Calculated properties

HSE12s predicts that a (100) film of CaRuCuSi2 (about 8 Å thick, with La for the outermost Ca) has a computed band gap of 0.00 eV.